First-principles data

crystal, space group, system, method, remark, result, lab value
In2NZr6, "P4/mmm, tetragonal", +0.5% uniaxial strain along [110], BEEF-vdW, -, "near-Fermi-level density of states (DOS, window half-width ≈ 0.2 eV) 1.024 states/eV per atom", -
CsCl-type ErZn, -, on the lattice of YZn, r²SCAN, -, "near-Fermi-level density of states (DOS, window half-width ≈ 0.2 eV) 1.709 states/eV per atom; avg. Fermi velocity v_F 1.849 10⁵ m/s; spin polarisation near the Fermi level -59.69 %; maximum site-projected spin moment 2.769 μB", -
Co2FeGa2HfIr2, "P-4m2, tetragonal", -, LDA, -, "near-Fermi-level density of states (DOS, window half-width ≈ 0.2 eV) 0.472 states/eV per atom; spin polarisation near the Fermi level -37.80 %; maximum site-projected spin moment 2.565 μB; MAE (positive for easy axis) -0.067 meV per atom; magnetocrystalline anisotropy energy per unit volume (positive values favor an easy axis) -0.823 MJ/m³; orbital magnetic moment μ_L of the most magnetic species 0.088 μB", -
Ag2CaGe2, "I4/mmm, tetragonal", +4.5% biaxial strain in the (001) plane, r²SCAN, -, "near-Fermi-level density of states (DOS, window half-width ≈ 0.2 eV) 0.303 states/eV per atom; total energy per atom referenced to zero strain 22.49 meV per atom; average in-plane stress (tensile positive) 3.680 GPa", -
FePdS2, "P-6m2, hexagonal", at 16 GPa, LDA, -, "near-Fermi-level density of states (DOS, window half-width ≈ 0.2 eV) 0.821 states/eV per atom; avg. Fermi velocity v_F 2.840 10⁵ m/s", -
Al2W3Ni, C2, at 8 GPa, SCAN+rVV10, -, "near-Fermi-level density of states (DOS, window half-width ≈ 0.2 eV) 0.673 states/eV per atom", -
γ-TiAl, P4/mmm, -, LDA, -, "near-Fermi-level density of states (DOS, window half-width ≈ 0.2 eV) 0.919 states/eV per atom; avg. Fermi velocity v_F 3.654 10⁵ m/s", -
PdSn2Y, "P4/nmm, tetragonal", -, optPBE-vdW, -, "near-Fermi-level density of states (DOS, window half-width ≈ 0.2 eV) 0.525 states/eV per atom", -
In2Al3NSb4, R3m, on the lattice of In2Ga3NSb4, GGA-PBEsol, -, "near-Fermi-level density of states (DOS, window half-width ≈ 0.2 eV) 0.185 states/eV per atom", -
Ni4Ta3, "I4/mmm, tetragonal", +1% uniaxial strain along [100], LDA, -, "near-Fermi-level density of states (DOS, window half-width ≈ 0.2 eV) 0.523 states/eV per atom", -
Ru3V5, "P4/mmm, tetragonal", +1.5% biaxial strain in the (001) plane, vdW-DF3-opt2, -, "near-Fermi-level density of states (DOS, window half-width ≈ 0.2 eV) 1.144 states/eV per atom", -
Al2W3, "R-3m, rhombohedral", -, r2SCAN+rVV10, -, "near-Fermi-level density of states (DOS, window half-width ≈ 0.2 eV) 0.476 states/eV per atom", -
CuO3Sc, "R-3c, rhombohedral", -, GGA-PBEsol, -, "near-Fermi-level density of states (DOS, window half-width ≈ 0.2 eV) 0.259 states/eV per atom", -
CsCl-type AgCd, -, +1.5% biaxial strain in the (001) plane, SCAN, -, "near-Fermi-level density of states (DOS, window half-width ≈ 0.2 eV) 0.244 states/eV per atom; avg. Fermi velocity v_F 15.79 10⁵ m/s; average in-plane stress (tensile positive) -0.349 GPa", -
EuFSbZn, "P4/nmm, tetragonal", -, GGA-PBEsol, -, "near-Fermi-level density of states (DOS, window half-width ≈ 0.2 eV) 2.166 states/eV per atom; spin polarisation near the Fermi level 98.73 %; maximum site-projected spin moment 6.614 μB", -
V3Fe4, I4/mmm, -, r²SCAN, doubtful, "near-Fermi-level density of states (DOS, window half-width ≈ 0.2 eV) 0.454 states/eV per atom; spin polarisation near the Fermi level -3.01 %; maximum site-projected spin moment 2.407 μB", -
NbO, "Pm-3m, cubic", -0.75% uniaxial strain along [111], r²SCAN, -, "near-Fermi-level density of states (DOS, window half-width ≈ 0.2 eV) 0.333 states/eV per atom; total energy per atom referenced to zero strain 0.740 meV per atom; σ (uniaxial, tension positive) -2.369 GPa", -
C2Ge2Si3Sn, "P-4m2, tetragonal", -, mTASK, -, "near-Fermi-level density of states (DOS, window half-width ≈ 0.2 eV) 0.146 states/eV per atom", -
Au2AgIn, I4/mmm, on the lattice of Au2CuIn, HSE, -, "near-Fermi-level density of states (DOS, window half-width ≈ 0.2 eV) 0.220 states/eV per atom; avg. Fermi velocity v_F 16.47 10⁵ m/s", -
Co5Cu, P2/m, "+3% biaxial strain in the (010) plane, other dimensions held", GGA-PBEsol, -, "near-Fermi-level density of states (DOS, window half-width ≈ 0.2 eV) 1.103 states/eV per atom; spin polarisation near the Fermi level -71.16 %; maximum site-projected spin moment 1.669 μB; average in-plane stress (tensile positive) 13.11 GPa", -
CaN5Zr4, "I4/m, tetragonal", -, LDA (VWN), -, "near-Fermi-level density of states (DOS, window half-width ≈ 0.2 eV) 0.263 states/eV per atom", -
AgFeP, "P4/nmm, tetragonal", at 1.5 GPa, WC, -, "near-Fermi-level density of states (DOS, window half-width ≈ 0.2 eV) 0.291 states/eV per atom", -
CrMo3, "Fm-3m, cubic", at 5 GPa, HSE, -, "near-Fermi-level density of states (DOS, window half-width ≈ 0.2 eV) 0.346 states/eV per atom; Hill shear modulus 146.4 GPa; Hill-averaged Young's modulus 378.0 GPa; elastic stiffness constant C11 570.1 GPa; elastic stiffness constant C12 166.6 GPa; elastic stiffness constant C44 117.9 GPa", -
MnNbO6Sr2, "Fm-3m, cubic", started as Fm-3m, r²SCAN, -, "near-Fermi-level density of states (DOS, window half-width ≈ 0.2 eV) 0.166 states/eV per atom; spin polarisation near the Fermi level 100 %; maximum site-projected spin moment 3.703 μB", -
BiHg2InSr, "C2/m, monoclinic", -, GGA-PBEsol, doubtful, "near-Fermi-level density of states (DOS, window half-width ≈ 0.2 eV) 0.253 states/eV per atom", -
NaCl-type AsU, -, -, LDA, -, "near-Fermi-level density of states (DOS, window half-width ≈ 0.2 eV) 3.253 states/eV per atom; avg. Fermi velocity v_F 1.172 10⁵ m/s; spin polarisation near the Fermi level 68.22 %; Hill shear modulus 45.47 GPa; Hill-averaged Young's modulus 119.8 GPa; maximum site-projected spin moment 1.561 μB", "ordered moment = 2.1 μB (NaCl type, for U, type f1 magnetic phase, neutron diffraction)"
InLaO6Pt, "P312, trigonal", -, r²SCAN, -, "near-Fermi-level density of states (DOS, window half-width ≈ 0.2 eV) 0.811 states/eV per atom", -
A15 W, -, -, HSE, -, "near-Fermi-level density of states (DOS, window half-width ≈ 0.2 eV) 0.169 states/eV per atom", -
Co3Hf2Si4, "P-3m1, trigonal", -, r²SCAN, -, "near-Fermi-level density of states (DOS, window half-width ≈ 0.2 eV) 0.600 states/eV per atom", -
CrNi4Pd2Pt, "P4/mmm, tetragonal", -, r²SCAN, not the ground state, "near-Fermi-level density of states (DOS, window half-width ≈ 0.2 eV) 1.431 states/eV per atom; spin polarisation near the Fermi level -14.22 %; maximum site-projected spin moment 3.100 μB", -
CoFe4Pb2, "R-3m, rhombohedral", -, r²SCAN, -, "near-Fermi-level density of states (DOS, window half-width ≈ 0.2 eV) 0.439 states/eV per atom; spin polarisation near the Fermi level -30.85 %; maximum site-projected spin moment 2.783 μB", -
CSi4Sn5, "Imm2, orthorhombic", -, HSE, -, "near-Fermi-level density of states (DOS, window half-width ≈ 0.2 eV) 0.124 states/eV per atom", -